Calculated properties

At the PBEsol level, a Hf₂NiSi₂(100) slab (space group P4/mbm, #127) (6.1 Å film) shows an IP of 4.02 eV.

According to rev-vdW-DF2, a nanosheet of MoVS₄ (space group C2/m, #12) (2 layers) has a density of electronic states g(E) within roughly 0.2 eV on either side of the Fermi level of 0.552 states/eV per atom.

At the HSE06 level, a (010) slab of Pt₂B (about 8 Å thick, with Au for the outermost Pt) shows a calculated bandgap energy of 0.00 eV.

At the r²SCAN level, a KNaTeBr₆(112̄0) slab (space group P312, #149) (11.0 Å film) shows an IP of 6.34 eV.

At the PBEsol level, a Nb₈Au(100) slab (space group I4/mmm, #139) (19.3 Å film) shows a calculated bandgap energy of 0.00 eV.

According to r²SCAN, Cs₂PtF₄Cl₂ (space group I4/mmm, #139) has a ΔEf of -2.09 eV atom⁻¹.

According to HSE06, a Rh₂ZnIn₅(001) slab (space group P4₂/m, #84) (7.1 Å film) has a calculated bandgap energy of 0.00 eV.

According to r²SCAN, a Zn_Li center (site 1 of 2) in Li₂BeSiSe₄ (space group I4̄, #82) (6.25% Zn) has a unit-cell edge length a of 5.763 Å, a c-axis lattice parameter of 10.13 Å, an average nearest-neighbor distance at the 4-coordinate dopant site of 2.486 Å and a relative variation of the volume per atom of -0.175 %.